First-principles data

Calculations on BaBiO2I (Cmcm, orthorhombic) with PBE yield a net magnetic moment μ of 0.00 Bohr magnetons per atom.
Calculations on K4SrU3O12 (Im-3m) with r2SCAN+rVV10 yield a bulk modulus of 108 GPa.
Calculations on VCoSbAs (P3m1, trigonal) with r2SCAN yield a maximum atomic magnetic moment μ_max of 1.85 μ_B, a μ0M of 0.00 T, an abs(P(EF)) of 0.0 % and an energy of the lowest non-ferromagnetic order relative to the ferromagnetic state of -31.6 meV per magnetic atom.
Calculations on Cs2CrO3 (Cmcm) with r2SCAN+U yield a net magnetic moment μ of 0.00 Bohr magnetons per atom.
With PBE, we obtain for Rb2CuVS4 (Fddd, orthorhombic) a ρ of 3.08 g/cm³, a formation energy ΔEcp relative to the most competing phases of 11 meV atom⁻¹ and a crystal binding energy relative to isolated atoms of 3.88 eV atom⁻¹.
Calculations on Sr2GaOsO6 (R-3m, rhombohedral) with r2SCAN+rVV10 yield a net magnetic moment μ of 0.00 Bohr magnetons per atom.
Calculations on DyAl2Ge2 (P-3m1) with r2SCAN (remark: 4f moments left out) yield a net magnetic moment μ of 0.00 Bohr magnetons per atom.
Calculations on Rb4Fe10O17 (R3, rhombohedral) with r2SCAN yield a calculated Eg of 1.16 eV.